With r²SCAN, we obtain for interstitial Ru in alpha-Al2O3 (space group R-3c) (remark: this charge state isn't settled) a shortest Ru–O bond length, q = -4 of 2.20 angstrom.

Calculations on HfCl<sub>4</sub> on hydroxylated wurtzite ZnO(0001) (5.6 bridging OH/nm²) (adsorbed as the whole molecule, 0.92 per square nanometre) with r2SCAN+rVV10 (remark: the slab has an unscreened polarization field; a bond of the surface opens) yield a net Bader charge of the adsorbate of -0.25 e and an adsorption-induced vacuum level shift of 1.91 eV.

Calculations on the point defect Cr<sub>Ga</sub> in monoclinic gallium sesquioxide (charge +1, spin 1, on the Ga site with 6 O at a mean 2.00 Å, about Cs symmetry, nucleus: Ga with 6 O at 1.93 to 2.10 Å, 3.06 Å from the atom with the most spin, mean of 2 alike) with DD-PBE0 on HSE06 geometries yield a ⁶⁹Ga nuclear quadrupole coupling eQV_zz/h of 16.4 MHz and an atomic spin population (Voronoi partitioning) of 0.005 electrons.

Calculations on the aqueous equilibrium [Al(C3H3O4)(H2O)4]²⁺ ⇌ [Al(C3H2O4)(H2O)4]⁺ + H⁺ (ligand, in any protonation state: malonate) with ωB97M-V/SMD//B3LYP-D4 with 12 explicit outer waters plus a DLPNO-CCSD(T) correction found without them (remark: the same calculation in ωB97M-V/SMD missed its lab check; the method's mean absolute error on like measurements is 1.9 log units) yield a −log₁₀ K<sub>a</sub> (T = 25 °C) of -2.3.

With ωB97M-V//ωB97X-D3(BJ), we obtain for the gas-phase ion-pair formation e⁻ + GaMe3(AsH3) → GaMe3⁻ + AsH3⁺ + e⁻ (remark: not checked against measurements) a reaction threshold energy from thermochemistry at 0 K of 10.11 eV.

With PBEsol + Boltzmann transport with a constant mean free path, we obtain for fcc elemental potassium (r2SCAN-relaxed structure) (remark: the same calculation in r2SCAN missed its lab check) a 295 K Hall concentration (unsigned, from the mean Hall coefficient) of 1.30 ×10²² cm⁻³ and a carrier Hall mobility normalised to a mean free path of 1 nm at 295 K of 2.09 cm²/Vs.

Calculations on an In atom (bonded to 5 O; 3.96 Å from the defect) at an O vacancy (charge +2; the missing O was bonded to 2 In and 1 Zn; nearest metals Zn at 2.0 Å, In at 2.5 Å, In at 2.6 Å, Zn at 2.8 Å and Zn at 3.0 Å) in a-InGaZnO<sub>4</sub> cooled at a rate of 270 × 10¹² K/s with LAK on r2SCAN geometries (remark: such values missed their lab check, which had only other elements; a learned potential made the glass; includes a lasting rearrangement of the glass) yield a ¹¹⁵In NMR quadrupolar coupling parameter C_Q of -285 MHz.

Calculations on the reaction Si-H* + SiH3Cl → Si-Cl* + SiH4 on H/Si(100)-(2×1) at one H per dimer atom (surface cell area 1.18 nm², p = 10 Pa) with transition-state theory on HSE06-D3(BJ)//r2SCAN+rVV10 (remark: r2SCAN+rVV10 missed its lab check on sticking probabilities) yield a log10 of the net rate per site in s⁻¹ at 150 °C, ignoring competing reactions of -14.9, a log10 of the net rate per site in s⁻¹ at 250 °C, ignoring competing reactions of -11.7, a log10 of the net rate per site in s⁻¹ at 350 °C, ignoring competing reactions of -9.6 and a log10 of the net rate per site in s⁻¹ at 450 °C, ignoring competing reactions of -8.0.

With r2SCAN with a full core hole, we obtain for an O atom (of a hydroxyl; neighbours Zn at 2.01 Å (which has 4 O), In at 2.29 Å (6 O), In at 2.40 Å (5 O); H at 0.993 Å; 0.99 Å from the defect) at interstitial H (charge +1; as a hydroxyl; nearest metals Zn at 2.3 Å, Zn at 2.3 Å, In at 2.6 Å, Ga at 2.8 Å and In at 3.0 Å) in a-InGaZnO (In:Ga:Zn = 2:1:1) (1 eV smearing, energy calibration from the experimental ZnO peak position) (remark: such values missed their lab check; a learned potential made the glass) an oxygen K-edge XAS onset (0.25 Mb cross-section threshold) of 533.37 eV, an O K-edge absorption centroid position in the 528–548 eV window of 538.96 eV, an energy of the 1st of 2 peaks in the oxygen K-edge X-ray absorption spectrum of 535.3 eV and a hν at the 2nd of 2 O K-edge absorption maxima of 539.3 eV.

Calculations on one Ru atom on a free-standing 1H-MoTe<sub>2</sub> sheet with an isolated Mo vacancy with HSE06+rVV10 on r2SCAN+rVV10 geometries (remark: the same calculation in r2SCAN+rVV10 missed its lab check) yield a binding strength at the deepest site, measured from the isolated atom (positive if bound) of 9.34 eV and a ΔE<sub>min</sub> (ref. adatom on pristine sheet) of -6.88 eV.

With HSE, we obtain for the point defect Fe<sub>Cd</sub> in zinc blende cadmium(II) telluride (chemical potentials referenced to the elemental phases) (remark: a hybrid suits this metal reservoir poorly; not checked against measurements) a defect formation enthalpy with the Fermi energy at midgap of 0.40 eV, a preferred defect charge q with the electron chemical potential at mid-gap of 0.00 e and a defect formation energy at the valence band maximum (q = 0) of 0.40 eV.

Calculations on the reaction Si-H + HBr → Si-Br + H2 of one molecule with one Si-H bond in hydrogenated amorphous silicon carbonitride (SiCN:H) with 39% H (modelled as Si36N22C28H54) (at one 1.5 Å bond picked for a low transition state, with the attacked Si bonded to 1 H, 1 N and 2 C, and the leaving H to 1 Si) with PBE0-D3(BJ) on r2SCAN+rVV10 geometries (remark: the glass is a bond-switching model; the highest of 2 saddles) yield a calculated electronic gap of the cell at k = 0 in the transition state (TS) of 5.27 eV.

Calculations on the reaction C2H2* → CHC* + H* on Si-terminated CoSi2(111) with harmonic transition-state theory on optB88-vdW//rev-vdW-DF2 (remark: the same calculation in rev-vdW-DF2 missed its lab check on barriers) yield a log10 k<sub>fwd</sub> (s⁻¹) at 200 °C of -3.7, a log10 k<sub>fwd</sub> (s⁻¹) at 300 °C of -0.7, a log10 k<sub>fwd</sub> (s⁻¹) at 400 °C of 1.4, a log10 k<sub>b</sub> (s⁻¹ per site, unit coverages) at 300 °C of 5.8 and a reactive sticking coefficient at 300 °C (log10) of 0.0.

With transition-state theory on r2SCAN+rVV10, we obtain for the reaction O-[C3H9Si]* + Ru(acac)3 → O-Ru(acac)2* + [C3H9Si]acac (Ru(acac)3 = tris(acetylacetonato)ruthenium) at a full inhibitor layer of (dimethylamino)trimethylsilane (bound by SiMe3(NMe2) + H* → SiC3H9* + C2H7N; 0.7 per nm²) on methyl-terminated amorphous SiO<sub>2</sub> with residual OH (2.8 Si-CH<sub>3</sub> and 1.4 OH per nm²), a model of SiOCH (surface cell area 1.45 nm², p = 10 Pa) (remark: not checked against measurements; a higher saddle may lie on the way; crowded by its periodic images; from a constrained structure, not a true saddle; one patch of a glass that a learned potential made; the slab may have a lower form; with estimated vibrations) a log10 of the net rate per site in s⁻¹ at 150 °C, ignoring competing reactions of -25.4, a log10 of the net rate per site in s⁻¹ at 250 °C, ignoring competing reactions of -21.6 and a log10 of the net rate per site in s⁻¹ at 350 °C, ignoring competing reactions of -18.9.

Calculations on a C atom (in C5H5Mg; bonded to H, 2 C and Mg; one of 5 alike) of reacted MgCp2 (split into C5H5Mg (on Cu) and C5H5 (on Cu)) on clean (111) surface of copper (adsorbed at a surface density of 1.14 × 10¹⁴ per cm²) with r2SCAN on r2SCAN+rVV10 geometries (remark: other products may be lower) yield a ground-state QTAIM charge of C of -0.20 e.

With optB88-vdW//rev-vdW-DF2, we obtain for the deposition of NiSi<sub>2</sub>(s) from Ni(PF<sub>3</sub>)<sub>4</sub>(g) and 6 SiH<sub>2</sub>I<sub>2</sub>(g), releasing 4 SiHI<sub>3</sub>(g), 4 PF<sub>3</sub>(g) and 4 H<sub>2</sub>(g) (remark: this method missed its lab check, putting depositions too far uphill) an electronic reaction energy ΔE<sub>r</sub> of 0.71 eV, a Gibbs free energy change at 200 °C for gaseous reactants and products each at 1 bar of -2.60 eV, a Gibbs free energy change at 300 °C for gaseous reactants and products each at 1 bar of -3.21 eV and a Gibbs free energy change at 400 °C for gaseous reactants and products each at 1 bar of -3.82 eV.

With r2SCAN+rVV10, we obtain for the reaction Hf(NMe2)4 → C8H23HfN4* + H* (by C-H scission; Hf(NMe2)4 = tetrakis(dimethylamido)hafnium) at a full inhibitor layer of butanal (bound by butanal → C4H7O* + ½ H2; 3.8 per nm²) on bare ruthenium(0001) (surface cell area 1.57 nm²) (remark: not checked against measurements) a transition-state energy relative to the separated reactants of 0.54 eV, an activation barrier from the adsorbed state of 1.30 eV and a transition-state energy difference between the inhibited and uninhibited surfaces (inhibited − uninhibited, each at its best site) of 4.11 eV.

With rev-vdW-DF2, we obtain for AlH3(N(CH3)3) adsorbed on Rh(111) precovered with 6.0 Cl per nm² (supercell area of 1.01 nm²) (remark: an adsorbed state may be short-lived; it may split as it lands) a shortest Al–Rh bond length between adsorbate and surface of 2.40 angstrom, a shortest H–Rh bond length between adsorbate and surface of 1.64 angstrom, an Al–N bond length in the adsorbate of 1.97 angstrom, a longest C-N bond length in the adsorbate of 1.50 angstrom and a longest Al-H bond length in the adsorbate of 1.87 angstrom.

Calculations on Al<sub>0.67</sub>Sc<sub>0.33</sub>N in the flat-layer P6_3/mmc-type hexagonal structure (planarity imposed), 2.08% of cation sites occupied by B (zero pressure, one Al<sub>31</sub>Sc<sub>16</sub>BN<sub>48</sub> SQS) with DFT-LDA (remark: not checked against measurements) yield a total energy relative to the wurtzite structure of 47.9 meV per formula unit.

With optB88-vdW//rev-vdW-DF2, we obtain for the reaction Ir(CO)2* → Ir(CO)* + CO* on Ir(211) (remark: the same calculation in rev-vdW-DF2 missed its lab check) a forward activation barrier from the adsorbed reactant of 0.06 eV.

With ωB97M-V//ωB97X-D3(BJ), we obtain for the gas-phase dissociation of the loosely bound GaCl(NH<sub>3</sub>)⁻ complex into GaCl⁻ and NH<sub>3</sub> (remark: not checked against measurements; the ion is at best metastable; a dipole-bound anion wouldn't show in this basis) a D(0 K) of 0.20 eV.

Calculations on breakdown of Co(CO)<sub>2</sub>(NO) already adsorbed on Al/Co-terminated CoAl(110) into Co(CO)<sub>2</sub>* and NO* with RPBE//rev-vdW-DF2 (remark: this method puts whole depositions too far uphill) yield a reaction energy for separately adsorbed reactants and products of 0.07 eV.

With ωB97X-D3(BJ), we obtain for gaseous V(NEtMe)4⁻ (triplet, anion of: tetrakis(ethylmethylamido)vanadium) a zero-point vibrational energy of 11.923 eV.

Calculations on an O atom (bonded to 1 Ga and 3 Zn; 3.98 Å from the defect) at an O vacancy holding one H (charge -1; as H on metal; the missing O was bonded to 1 Ga and 2 Zn; nearest metals Ga at 1.8 Å, Zn at 2.0 Å, Zn at 2.6 Å, Zn at 3.2 Å and Zn at 3.7 Å) in a-InGaZnO (In:Ga:Zn = 1:1:2) with LAK on r2SCAN geometries (remark: such values missed their lab check; a learned potential made the glass; it may ionize in a larger cell; metals trap two of the electrons, and in HSE06 such forms are almost never as stable as charge +1; includes a lasting rearrangement of the glass) yield a ¹⁷O quadrupole coupling C_Q (eQV_zz/h) of -3.18 MHz.